Calculated properties

Q: What does r2SCAN+rVV10 give for Ba5W4O15 in P63/mmc?
A: The theoretical density is 8.27 g/cc, the decomposition energy (negative if stable) is 67 meV atom⁻¹, the cohesive energy per atom is 6.47 eV per atom and the density of states at the Fermi level is 0.19 per eV per atom.

Task: estimate the r2SCAN result for N₃Ti₂Zr in Immm, #71.
Answer: theoretical density 6.08 g/cc, decomposition energy (negative if stable) 62 meV atom⁻¹, cohesive energy per atom 6.78 eV per atom and density of states at the Fermi level 0.40 per eV per atom